Computed values

ZrPd6Sb in P4/mmm by PBEsol (remark: without LO-TO splitting) -> ω_max(Γ) 199 1/cm